Relaxed structures from a DFT study of an O vacancy near the interface of amorphous ZrO2 on amorphous SiO2

They can include metastable forms and reference structures, such as a clean host or a free molecule. Learned potentials proposed many of the starting structures, and made any amorphous part.

A periodic cell (O299Si70Zr80, charge +2), relaxed in HSE06:
449
Lattice="11 11 0 -11 11 0 0 0 24.5741" pbc="T T T"
O -3.892 14.724 0.093
Zr -3.028 7.305 0.215
Si -2.935 13.412 0.201
Si 7.988 13.462 0.163
Zr -2.942 18.4 0.172
Zr 3.282 10.736 0.28
Zr -7.712 10.499 0.437
O 0.77 8.658 0.505
O 1.234 14.295 0.549
O 1.313 3.417 0.641
O 1.053 20.014 0.598
Zr -6.681 7.407 0.922
O -9.303 11.608 0.949
O -3.911 12.287 0.916
O 7.008 12.366 0.903
Zr 4.359 7.59 0.957
O -1.715 2.927 1.064
O -1.653 13.833 1.127
Zr -0.659 4.873 1.213
O -4.768 7.765 1.202
Zr -0.361 15.682 1.191
O 6.254 8.034 1.254
O -1.958 8.753 1.309
Zr -0.202 10.301 1.276
O 1.562 11.282 1.286
O -1.937 19.789 1.401
Zr -0.116 21.611 1.392
Zr 7.284 10.139 1.478
Zr -3.665 10.174 1.464
O -2.257 16.904 1.559
O -2.404 6.02 1.802
O -7.012 11.986 1.751
O 3.401 9.283 1.937
O 9.011 11.236 1.938
O 3.953 11.871 1.919
O -7.531 9.29 2.017
O -1.919 11.169 1.99
Zr 2.241 13.148 2.108
Zr -8.78 13.213 2.135
O 0.574 5.896 2.266
O 0.647 16.951 2.321
O 3.432 6.709 2.528
O 4.176 14.357 2.52
O 3.4 17.672 2.518
O -6.858 14.427 2.559
Zr -5.335 13.011 2.71
Zr 5.662 12.961 2.736
O 0.167 1.357 2.782
O -5.106 10.837 2.918
O 5.855 10.819 2.943
O 0.155 9.079 2.963
O 0.237 12.646 3.026
O -3.614 14.043 3.042
O 7.389 14.011 3.04
O 0.238 20.218 2.974
Zr -1.738 1.936 3.12
O -1.195 4.182 3.2
O -3.475 9.074 3.208
Zr -1.709 12.938 3.159
Zr 1.659 7.672 3.312
O 7.565 9.162 3.295
O -1.151 15.174 3.271
Zr -3.077 16.036 3.266
Zr 1.686 18.745 3.326
Zr -1.691 8.177 3.362
O 1.723 14.639 3.446
Zr -1.623 19.33 3.399
O 1.478 3.44 3.533
Zr -3.213 4.973 3.464
Zr 3.719 10.489 3.557
Zr -7.153 10.561 3.644
Zr 3.877 15.991 3.75
O -5.007 16.532 3.709
Zr 4.023 5.121 3.762
O -5.119 5.432 3.776
O -8.497 11.997 3.911
O 2.55 12.05 3.977
Zr 0.361 4.994 4.41
O -0.089 7.106 4.438
O -2.774 11.582 4.387
O 8.227 11.62 4.378
Zr 0.402 16.084 4.379
O -2.611 17.705 4.383
O -2.667 6.663 4.51
O -0.039 18.208 4.454
O 2.183 5.98 4.632
O 2.705 8.806 4.553
O -8.2 8.865 4.559
O -5.843 12.655 4.579
O 5.328 12.703 4.67
O 2.201 17.062 4.695
Zr -4.174 9.981 4.9
Zr 6.714 10.096 4.874
Zr 1.17 2.002 5.117
Zr 1.137 13.044 5.056
O -0.948 2.376 5.183
O 4.714 10.164 5.244
O -1.006 13.364 5.25
O -1.84 9.071 5.261
O -6.165 10.145 5.288
O -1.741 20.141 5.322
O 3.872 3.892 5.395
O 3.856 14.883 5.43
O 6.184 8.177 5.522
O -3.337 15.461 5.514
O -3.355 4.409 5.575
O -4.806 8.104 5.577
O 4.488 6.303 5.661
O -10.694 11.179 5.718
O 0.288 11.198 5.684
O 4.452 17.295 5.749
Zr -4.442 17.235 5.808
O 1.264 3.911 5.924
O 1.245 14.929 5.871
Zr -4.508 6.171 5.96
O -0.829 5.324 6.089
Zr -1.781 11.425 6.14
Zr 9.225 11.353 6.115
O -0.811 16.378 6.065
Zr 4.152 8.391 6.243
Zr -1.228 7.337 6.259
Zr -6.845 8.373 6.264
Zr -1.177 18.373 6.276
Zr -6.538 13.211 6.433
Zr 4.454 13.174 6.429
Zr -1.864 3.62 6.714
Zr 2.759 5.163 6.693
O -3.664 10.675 6.739
O 7.312 10.676 6.724
O -8.557 12.633 6.705
O 2.421 12.643 6.703
Zr -1.892 14.68 6.657
Zr 2.754 16.177 6.726
O -2.92 6.788 7.227
O 0.436 8.073 7.176
Zr 0.882 10.11 7.212
O 8.421 12.83 7.224
O -2.613 12.884 7.236
O -2.917 17.811 7.163
O 0.472 19.074 7.212
Zr 0.887 21.109 7.27
O -8.173 9.717 7.428
O 2.815 9.702 7.419
O 3.139 7.029 7.532
O 4.893 11.532 7.627
O -6.1 11.562 7.626
O 3.169 18.031 7.615
O 5.925 13.848 7.683
O -5.068 13.883 7.656
O -1.136 10.346 7.79
O 9.857 10.337 7.817
O 3.441 3.669 8.016
O -5.891 8.73 8.011
O 5.1 8.717 7.99
O 3.432 14.677 8.041
O 0.039 3.05 8.123
O 1.257 5.512 8.136
O 0.061 14.052 8.133
O 1.247 16.528 8.137
O -5.132 5.747 8.165
O -5.144 16.767 8.172
Zr -4.214 11.978 8.319
Zr 6.783 11.957 8.317
O -2.168 4.245 8.6
Zr 1.846 13.228 8.643
O -2.151 15.275 8.566
Zr 1.848 2.248 8.659
O 0.972 11.402 8.749
O -10.043 11.434 8.773
Zr 1.649 7.423 8.879
Zr 1.654 18.423 8.927
Zr -3.176 6.037 9.13
Zr -6.963 10.344 9.076
Zr 4.014 10.338 9.075
Zr -3.183 17.044 9.072
Zr -0.15 4.63 9.389
O -1.185 6.478 9.438
Zr -5.859 14.995 9.35
Zr 5.128 14.965 9.367
Zr -0.152 15.627 9.384
O -1.192 17.493 9.429
Zr -6.111 7.356 9.466
Zr 4.905 7.356 9.457
O -7.631 12.282 9.634
O 3.377 12.273 9.646
O 3.187 8.482 9.75
O 0.415 8.915 9.718
O -4.909 10.447 9.705
O 6.076 10.429 9.707
O -2.558 12.095 9.731
O 8.432 12.096 9.73
O 0.417 19.932 9.73
O -7.81 8.504 9.777
Zr -0.858 10.76 9.795
Zr 10.124 10.766 9.818
O -4.079 7.592 9.941
O 6.932 7.587 9.94
O 3.824 5.76 10.034
O -5.005 13.203 10.133
O 3.825 16.755 10.058
O 5.994 13.19 10.159
O -4.111 4.602 10.31
O -4.092 15.608 10.286
O 1.405 3.525 10.415
O 1.406 14.53 10.424
O 1.107 6.265 10.619
O 1.099 17.265 10.635
Zr -3.008 13.871 10.708
Zr 7.992 13.87 10.71
O -1.928 9.266 10.771
O 9.06 9.264 10.776
O -1.15 3.697 11.024
O -1.152 14.686 11.014
Zr -0.562 7.667 11.078
Zr -3.935 9.365 11.127
Zr 7.049 9.351 11.135
O -6.986 14.63 11.133
O 4.013 14.613 11.145
Zr -0.583 18.668 11.082
O -0.139 0.929 11.183
O -0.114 11.923 11.154
O -5.881 8.328 11.432
O 5.107 8.315 11.439
O -7.111 10.573 11.418
O 3.878 10.558 11.432
Zr 2.622 5.065 11.59
Zr 4.21 12.642 11.568
Zr -6.804 12.66 11.552
Zr 2.615 16.047 11.599
Zr 0.259 2.6 12.066
O -2.019 6.643 12.08
Zr 0.265 13.592 12.053
O -2.008 17.639 12.109
O -3.643 10.881 12.309
O 7.362 10.872 12.302
Si -6.808 9.297 12.361
Si 4.186 9.285 12.376
O -8.621 12.889 12.513
O 2.386 12.883 12.518
O -3.097 13.397 12.579
O 7.923 13.387 12.58
O 0.387 18.9 12.748
O 0.397 7.868 12.752
O -5.531 12.578 13.025
O 5.491 12.563 13.046
O 1.006 4.34 13.148
O -3.721 8.21 13.149
O 1 15.33 13.146
O 3.5 5.888 13.156
O 7.265 8.194 13.158
O -8.039 8.678 13.202
O 2.961 8.67 13.23
Si -3.977 12.176 13.203
Si 7.049 12.164 13.208
O 3.5 16.875 13.16
Si -2.588 7.066 13.507
Si -2.584 18.073 13.529
O -5.767 9.741 13.557
O 5.234 9.733 13.565
O 0.322 1.853 13.921
O 0.315 12.838 13.907
Si -9.139 12.412 14.009
Si 1.857 12.409 14.009
O -8.976 10.846 14.164
O 2.034 10.845 14.172
Si 0.082 7.618 14.307
Si -4.827 8.665 14.302
Si 6.168 8.656 14.317
Si 0.081 18.631 14.301
O -3.265 5.887 14.371
O -3.26 16.903 14.405
O -1.353 4.176 14.484
Si 4.311 6.044 14.542
O -5.634 7.304 14.547
O -1.519 7.824 14.466
O -1.367 15.164 14.473
Si 4.341 17.031 14.526
O -1.517 18.85 14.477
Si 0.244 4.58 14.602
O 5.344 7.31 14.589
Si -8.65 9.344 14.564
Si 2.341 9.343 14.585
Si 0.23 15.579 14.594
O -3.589 11.904 14.743
O 7.487 11.872 14.733
O 0.434 6.156 14.848
O -5.937 15.626 14.786
O 5.084 15.605 14.765
O 0.419 17.158 14.82
O 0.986 8.665 15.121
O -8.211 13.156 15.078
O 2.772 13.162 15.082
O 1.01 19.654 15.12
Si -2.592 4.784 15.357
Si -2.587 15.782 15.369
O -3.962 9.374 15.469
O 7.049 9.357 15.475
O -7.576 9.315 15.772
O 3.393 9.305 15.81
O -3.773 3.815 15.928
O 3.426 6.295 15.896
Si -3.382 10.849 15.928
Si 7.658 10.822 15.93
O 3.499 17.295 15.901
O 0.718 3.877 15.974
O -3.794 14.857 15.969
O 0.714 14.891 15.97
Si 5.607 14.905 16.136
Si -5.415 14.942 16.164
O -1.844 10.939 16.448
O 4.925 13.463 16.447
O 9.186 10.868 16.494
O -6.064 13.481 16.459
O -1.891 5.482 16.638
Si -7.605 13.007 16.566
Si 3.376 13.005 16.57
O -1.83 16.434 16.639
O 0.285 1.441 17.015
O 0.27 12.471 17.019
O -7.884 11.521 17.1
O 3.071 11.523 17.107
O -4.25 11.256 17.22
O 6.765 11.261 17.193
Si 0.889 2.947 17.275
Si -7.651 9.947 17.258
Si 3.328 9.953 17.29
Si 0.88 13.975 17.282
Si 4.244 17.221 17.345
Si 4.116 6.219 17.367
O 5.091 15.831 17.379
O -5.994 15.853 17.394
O 2.485 2.92 17.549
O -5.625 7.357 17.579
O 5.192 7.395 17.644
Si -1.025 11.7 17.625
O 2.479 13.934 17.55
Si 10.01 11.656 17.653
O -6.286 9.827 18.047
O 4.707 9.879 18.054
Si -2.07 5.724 18.214
O -8.682 9.085 18.158
O 2.311 9.091 18.216
Si -2.135 16.745 18.186
O -3.534 17.471 18.28
Si -4.861 10.393 18.419
Si 6.169 10.37 18.378
O 9.137 12.808 18.419
O -1.869 12.85 18.425
O 2.993 6.486 18.511
O -3.354 6.588 18.502
O 3.148 17.511 18.494
O 0.152 3.479 18.624
O 0.144 14.512 18.63
Si 6.383 7.527 18.726
O 7.018 9.016 18.656
O -0.803 6.527 18.803
Si -4.567 7.548 18.785
O -4.002 9.067 18.78
O -0.643 10.609 18.766
O 10.433 10.637 18.843
O -0.989 17.697 18.777
O -2.291 4.329 18.984
O -2.288 15.382 19.026
Si -1.304 3.094 19.234
Si 2.578 18.865 19.202
Si 2.545 7.869 19.264
Si -1.31 14.135 19.253
O -4.993 11.33 19.708
O 6.086 11.252 19.701
O 1.212 18.467 19.887
O 1.191 7.575 20.062
Si -0.344 18.274 20.122
O -5.17 7.125 20.232
O 5.914 7.171 20.239
Si -0.372 7.269 20.155
Si -1.101 10.255 20.274
O 3.611 8.338 20.405
O -7.434 8.366 20.401
O -1.153 8.649 20.448
Si 10.01 10.3 20.373
O -2.556 10.826 20.64
O -0.962 19.703 20.56
O 8.515 10.797 20.715
O -1.259 2.841 20.852
Si -3.967 11.543 20.913
Si 7.087 11.51 20.908
O -1.297 13.859 20.865
O 7.254 13.099 21.008
O -3.785 13.122 21.097
Si -6.336 7.551 21.263
Si 4.745 7.578 21.275
O -0.045 10.913 21.31
O -0.545 17.211 21.337
O 0.035 0.059 21.391
O -0.695 6.289 21.43
Si -2.573 2.845 21.807
O 4.023 6.287 21.928
Si -2.579 13.871 21.857
O 3.901 17.277 21.915
O -3.082 4.341 22.11
O -4.626 10.936 22.248
O 6.363 10.992 22.245
O -3.085 15.354 22.236
O -5.645 8.498 22.402
O 5.408 8.534 22.423
O 5.293 15.249 22.72
Si 0.454 11.263 22.792
O 1.043 12.789 22.832
O 1.155 1.967 22.943
Si -0.116 6.156 22.913
Si -10.426 11.419 22.866
O 2.66 15.031 22.949
O -5.692 15.228 22.871
Si -0.36 17.628 22.886
O 1.003 18.562 22.883
O 2.76 4.105 23.006
O 1.114 7.236 22.966
Si 3.926 16.073 23.007
Si 4.005 5.159 23.094
O 1.7 10.148 23.102
O -9.141 10.306 23.102
Si -4.229 4.678 23.199
Si -4.894 9.685 23.194
Si 6.121 9.755 23.214
O 0.247 4.592 23.304
O -2.363 13.09 23.281
O 8.587 13.1 23.254
Si -4.217 15.652 23.36
O -1.575 18.525 23.375
O -4.085 6.237 23.521
Si 1.411 3.447 23.58
Si 1.615 8.567 23.741
Si 1.998 13.763 23.73
Si 1.649 19.733 23.718
O -4.168 17.182 23.774
O -0.232 16.403 23.943
O -3.523 9.221 23.963
O 7.481 9.374 24.013
O -0.577 10.939 23.966
O 10.54 11.085 24.032
O -7.773 8.488 24.087
O 3.191 8.565 24.098
O -1.152 6.359 24.165
O 3.114 12.773 24.362
O 4.031 5.91 24.517
O -5.731 10.232 24.49
O 5.23 10.273 24.485
O 4.035 16.765 24.471
O 7.098 14.824 24.556

A periodic cell (O299Si70Zr80, charge +1, net moment 1 μB), relaxed in HSE06:
449
Lattice="11 11 0 -11 11 0 0 0 24.5741" pbc="T T T"
O -8.077 12.971 0.032
Zr -3.034 7.455 0.088
O -3.928 14.683 0.115
O 7.077 14.693 0.082
Zr -2.959 18.384 0.116
Si -2.962 13.371 0.214
Si 8.07 13.406 0.209
Zr 3.307 10.789 0.285
Zr -7.783 10.709 0.4
O 0.797 8.716 0.522
O 0.805 19.665 0.466
O 1.223 14.308 0.58
Zr 4.335 7.606 0.943
Zr -6.69 7.537 0.971
O -3.902 12.24 0.971
O 7.137 12.272 0.958
O -1.628 2.879 1.107
O -1.658 13.808 1.105
Zr -0.657 4.886 1.233
O -4.809 8.058 1.237
O 6.246 8.052 1.224
Zr -0.382 15.675 1.177
Zr -0.225 21.262 1.203
Zr -0.179 10.344 1.295
O 1.597 11.31 1.326
O -1.983 8.734 1.407
O -9.507 11.314 1.405
O -1.96 19.773 1.394
O -2.386 5.897 1.536
Zr 7.301 10.136 1.501
O -2.275 16.875 1.474
Zr -3.685 10.123 1.56
O 3.423 9.303 1.948
O 3.987 11.91 1.924
O -7.62 9.279 1.976
O 9.186 11.217 2.046
O -7.031 11.838 1.968
O -1.892 11.147 2.061
Zr 2.262 13.177 2.125
Zr -8.679 13.186 2.215
O 0.464 6.082 2.323
O 0.627 16.931 2.337
O 3.413 6.733 2.512
O -6.704 14.286 2.539
O 4.21 14.376 2.533
O 3.417 17.691 2.562
Zr -5.265 12.914 2.81
Zr 5.695 12.98 2.761
O 1.939 4.007 3.03
O 0.213 9.161 3.001
O -5.144 10.763 3
O 5.87 10.835 2.955
O 0.257 12.665 3.043
O -3.573 14.006 3.027
O 0.21 20.111 2.959
O 7.445 14.01 3.051
O 0.349 1.924 3.179
Zr -1.689 1.956 3.186
Zr -1.701 12.93 3.169
O -1.178 15.178 3.239
Zr -3.154 16.003 3.151
O -1.204 4.208 3.288
Zr 1.688 7.735 3.31
O -3.44 9.109 3.345
O 7.565 9.174 3.3
Zr 1.655 18.675 3.322
Zr -3.191 5.015 3.369
Zr -1.627 8.287 3.457
O 1.741 14.655 3.459
Zr -1.646 19.306 3.454
Zr 3.841 4.988 3.629
Zr -7.272 10.485 3.623
Zr 3.736 10.513 3.567
O -5.075 16.48 3.6
O -5.102 5.451 3.761
Zr 3.872 16.008 3.751
O -8.408 12.124 4.042
O 2.581 12.082 3.998
Zr 0.397 5.083 4.32
O -2.691 17.661 4.297
O -2.613 6.67 4.394
O -2.803 11.595 4.417
O 8.236 11.608 4.414
Zr 0.354 16.048 4.385
O -0.036 7.185 4.525
O -0.098 18.153 4.495
O -8.275 8.826 4.576
O 2.737 8.858 4.572
O 2.197 6.069 4.683
O -5.643 12.677 4.729
O 5.361 12.733 4.679
O 2.161 17.038 4.705
Zr -4.27 10.042 4.942
Zr 6.717 10.124 4.886
Zr 1.131 13.043 5.064
Zr 1.075 1.901 5.197
O -1.037 2.303 5.318
O -6.27 10.145 5.296
O 4.724 10.214 5.267
O -1.027 13.378 5.251
O 3.906 3.926 5.382
O -1.752 9.09 5.368
O 3.845 14.881 5.435
O -3.422 15.425 5.448
O -1.781 20.075 5.365
O -3.364 4.443 5.528
O 6.179 8.211 5.495
O -4.844 8.124 5.573
Zr -4.484 17.238 5.62
O 1.3 3.852 5.667
O 4.493 6.341 5.675
O 0.28 11.215 5.687
O 4.425 17.295 5.715
O -10.734 11.116 5.82
Zr -4.53 6.184 5.898
O 1.226 14.915 5.885
O -0.79 5.314 6.067
O -0.865 16.322 6.074
Zr 4.171 8.411 6.249
Zr -1.792 11.401 6.153
Zr 9.171 11.387 6.201
Zr -1.159 7.323 6.312
Zr -6.893 8.371 6.261
Zr -1.211 18.315 6.321
Zr 4.437 13.177 6.428
Zr -6.542 13.232 6.452
Zr -2.018 14.673 6.613
Zr -1.905 3.662 6.68
Zr 2.789 5.206 6.65
O 2.408 12.629 6.719
Zr 2.73 16.167 6.712
O -3.673 10.651 6.78
O 7.278 10.704 6.752
O -8.557 12.641 6.767
O -2.998 17.722 7.11
O -2.924 6.76 7.168
O 0.476 8.103 7.227
Zr 0.908 10.143 7.215
O -2.635 12.86 7.242
O 0.432 19.023 7.242
O 8.366 12.876 7.291
O 2.831 9.708 7.417
Zr 0.806 21.05 7.408
O -8.238 9.704 7.469
O 3.194 7.023 7.579
O -6.112 11.561 7.639
O 4.878 11.558 7.648
O 3.161 18.015 7.613
O -5.078 13.885 7.709
O 5.892 13.881 7.679
O -1.104 10.374 7.823
O 9.777 10.347 7.894
O 3.43 3.71 8.016
O -5.926 8.743 8.002
O 5.108 8.748 8.008
O 3.411 14.679 8.044
O 0.085 3.084 8.066
O 1.256 5.531 8.062
O -5.149 5.766 8.148
O 1.235 16.511 8.135
O 0.057 14.009 8.177
Zr -4.227 11.969 8.335
O -5.219 16.747 8.294
Zr 6.749 12.001 8.355
O -2.179 15.258 8.548
O -2.159 4.257 8.6
Zr 1.856 2.247 8.672
Zr 1.846 13.235 8.66
O 1.025 11.374 8.79
O -10.103 11.464 8.845
Zr 1.663 7.42 8.889
Zr 1.664 18.397 8.941
Zr -3.183 6.055 9.085
Zr -6.98 10.349 9.081
Zr 4.002 10.35 9.086
Zr -3.23 17.022 9.053
Zr -0.136 4.643 9.35
O -1.178 6.513 9.36
Zr 4.892 7.359 9.448
Zr -5.888 15.004 9.381
Zr 5.11 14.989 9.357
Zr -0.181 15.615 9.357
O -1.219 17.498 9.377
Zr -6.114 7.365 9.455
O -4.927 10.437 9.709
O 6.067 10.459 9.729
O -2.57 12.078 9.744
O -7.628 12.289 9.656
O 3.395 12.303 9.663
O 0.416 19.939 9.688
O -7.813 8.499 9.792
O 3.174 8.507 9.759
O 0.422 8.908 9.773
Zr -0.838 10.748 9.818
O 8.427 12.137 9.773
O -4.08 7.612 9.903
O 6.931 7.602 9.923
Zr 10.075 10.823 9.886
O 3.768 5.797 10.094
O 3.801 16.775 10.054
O -5.025 13.195 10.182
O 5.997 13.227 10.152
O -4.125 4.642 10.29
O -4.091 15.592 10.308
O 1.397 3.534 10.423
O 1.398 14.549 10.438
O 1.07 6.23 10.576
O 1.076 17.268 10.63
Zr -3.017 13.86 10.707
Zr 7.996 13.931 10.708
O -1.924 9.261 10.79
O 9.053 9.274 10.789
O -1.139 3.728 11.012
O -1.17 14.708 11.011
Zr -0.607 18.668 11.038
Zr -0.577 7.635 11.059
Zr -3.937 9.36 11.115
Zr 7.033 9.356 11.131
O -0.116 11.947 11.16
O -7.002 14.643 11.171
O 4.011 14.641 11.16
O -0.179 0.932 11.285
O -5.883 8.327 11.434
O 5.102 8.326 11.435
O -7.11 10.579 11.436
O 3.873 10.577 11.43
Zr 2.61 5.082 11.614
Zr -6.789 12.665 11.572
Zr 4.193 12.665 11.574
Zr 2.606 16.06 11.611
O -2.078 6.606 11.998
Zr 0.245 13.624 12.046
Zr 0.258 2.634 12.084
O -2.037 17.646 12.06
O -3.663 10.87 12.308
O 7.367 10.881 12.303
Si -6.81 9.294 12.366
Si 4.174 9.296 12.362
O -8.626 12.907 12.527
O 2.372 12.893 12.519
O -3.085 13.386 12.582
O 7.918 13.418 12.57
O 0.409 7.69 12.739
O 0.356 18.886 12.717
O 5.492 12.577 13.034
O -3.739 8.181 13.118
O 7.255 8.205 13.148
O -5.523 12.576 13.058
O 1.024 15.343 13.146
O 0.974 4.354 13.205
O 3.484 5.91 13.19
O -8.054 8.684 13.199
O 2.924 8.69 13.182
Si -3.967 12.168 13.206
Si 7.051 12.185 13.189
O 3.483 16.881 13.194
Si -2.625 7.007 13.44
Si -2.606 18.062 13.488
O -5.775 9.723 13.574
O 5.216 9.739 13.559
O 0.293 12.878 13.906
O 0.324 1.886 13.95
Si -9.143 12.424 14.018
Si 1.825 12.418 14
O 1.953 10.848 14.143
O -8.99 10.855 14.161
O -3.308 5.815 14.28
Si 0.064 7.54 14.299
Si -4.82 8.643 14.291
Si 6.169 8.679 14.312
O -3.283 16.872 14.334
Si 0.064 18.622 14.273
O -1.543 7.742 14.401
O -1.348 15.178 14.424
Si 2.285 9.346 14.534
O -1.538 18.809 14.455
O -1.37 4.163 14.579
Si 4.326 6.058 14.556
O -5.626 7.287 14.56
O 5.357 7.328 14.6
Si -8.678 9.349 14.555
Si 0.244 15.584 14.589
Si 4.328 17.03 14.56
Si 0.231 4.553 14.676
O -3.533 11.881 14.73
O 7.48 11.912 14.72
O -5.921 15.634 14.77
O 5.043 15.591 14.803
O 0.437 17.163 14.815
O 0.421 6.127 14.956
O 0.936 8.653 15.062
O -8.202 13.138 15.096
O 2.751 13.143 15.083
O 0.969 19.668 15.088
Si -2.589 15.77 15.304
Si -2.65 4.797 15.365
O -3.927 9.344 15.44
O 7.056 9.399 15.456
O 3.353 9.312 15.741
O -7.624 9.301 15.778
O 3.484 6.297 15.937
Si -3.361 10.818 15.911
Si 7.696 10.857 15.901
O -3.766 14.811 15.894
O -3.81 3.81 15.951
O 0.714 3.846 16.044
O 0.692 14.894 15.977
O 3.527 17.32 15.957
Si -5.376 14.929 16.126
Si 5.572 14.879 16.166
O 9.245 10.909 16.401
O -6.026 13.477 16.426
O -1.84 10.889 16.48
O 4.903 13.425 16.454
O -2.056 5.623 16.62
Si -7.559 12.996 16.567
Si 3.348 12.987 16.573
O -1.875 16.447 16.581
O 0.246 12.462 17.01
O 0.361 1.392 17.057
O -7.777 11.512 17.129
O 3.033 11.508 17.108
Si 3.356 9.945 17.224
O -4.278 11.231 17.165
O 6.884 11.295 17.217
Si 0.942 2.906 17.33
Si -7.629 9.929 17.264
Si 0.854 13.963 17.282
Si 4.212 6.205 17.389
O -5.894 15.842 17.381
O 5.037 15.77 17.426
Si 4.29 17.217 17.392
O 2.453 13.921 17.55
O 2.544 2.903 17.566
O -5.473 7.244 17.587
Si 10.045 11.621 17.626
Si -1.019 11.664 17.648
O 5.29 7.377 17.674
O 4.795 9.896 17.865
O -6.243 9.701 18.001
Si -2.095 16.704 18.148
Si -2.042 5.735 18.221
O -8.671 9.135 18.21
O 2.409 9.061 18.184
Si -4.839 10.34 18.366
Si 6.202 10.403 18.354
O -3.397 17.563 18.367
O 3.105 6.456 18.544
O -1.881 12.797 18.453
O 9.21 12.76 18.451
O 3.228 17.595 18.549
O 0.115 14.485 18.633
O 0.232 3.406 18.701
O -0.711 6.498 18.711
O -3.927 9.05 18.719
O 7.028 9.059 18.718
O -0.831 17.512 18.709
O -3.262 6.562 18.785
Si -4.496 7.536 18.841
Si 6.451 7.549 18.784
O 10.378 10.504 18.751
O -0.599 10.597 18.793
O -2.216 4.283 18.885
O -2.336 15.325 18.945
Si 2.634 7.857 19.249
Si -1.255 3.065 19.258
Si -1.343 14.106 19.253
Si 2.595 18.919 19.261
O -4.98 11.28 19.649
O 6.039 11.294 19.669
O 1.21 18.509 19.9
O 1.26 7.584 19.985
Si -0.285 7.218 20.087
Si -0.334 18.184 20.073
O -5.184 7.237 20.272
O 5.967 7.161 20.285
Si -1.076 10.205 20.292
Si 9.923 10.162 20.267
O 3.686 8.355 20.394
O -1.081 8.597 20.405
O -1.112 19.562 20.425
O -7.463 8.421 20.497
O -2.552 10.756 20.635
O 8.471 10.756 20.643
O -1.295 2.878 20.882
Si -3.958 11.508 20.857
Si 7.063 11.502 20.878
O -1.33 13.891 20.874
O -3.773 13.091 21.013
O 7.254 13.083 21.039
O -0.518 6.183 21.322
Si -6.336 7.608 21.331
Si 4.772 7.563 21.298
O -0.544 17.144 21.305
O -0.002 21.841 21.283
O -0.06 10.902 21.353
Si -2.63 13.854 21.849
Si -2.598 2.862 21.851
O 4.014 6.273 21.912
O 3.949 17.293 21.949
O -3.17 4.325 22.216
O -4.676 10.97 22.184
O 6.348 10.953 22.205
O -3.186 15.317 22.236
O -5.635 8.524 22.491
O 5.419 8.5 22.475
O 1.159 1.791 22.675
Si -10.486 11.281 22.733
O 1.054 7.517 22.819
Si 0.449 11.34 22.812
O 1.016 12.874 22.819
Si -0.324 17.583 22.847
O 1.065 18.482 22.755
O 2.633 4.123 22.942
Si -0.316 6.596 22.875
O -5.78 15.202 22.93
O 5.221 15.217 22.881
O 2.615 15.108 22.99
Si 3.918 5.155 23.088
O -9.215 10.236 23.135
Si 3.896 16.132 23.09
Si -4.958 9.805 23.221
Si 6.13 9.754 23.224
O 1.74 10.291 23.155
O -2.438 13.06 23.269
O 8.622 13.09 23.278
O -1.547 18.482 23.35
Si -4.292 4.615 23.357
O -1.563 7.461 23.387
Si -4.29 15.607 23.39
Si 1.947 2.835 23.647
Si 1.617 8.692 23.734
Si 1.979 13.815 23.743
Si 1.642 19.63 23.689
O -4.215 6.149 23.776
O -4.213 17.145 23.795
O -0.203 5.362 23.935
O 10.492 11.036 23.929
O -0.208 16.371 23.918
O -3.594 9.418 24.034
O 7.505 9.383 24.005
O -0.559 11.03 24.008
O -7.806 8.565 24.129
O 3.196 8.638 24.096
O -5.88 10.407 24.411
O 3.101 12.818 24.359
O 3.925 5.929 24.498
O 5.26 10.313 24.489
O 3.95 16.875 24.523
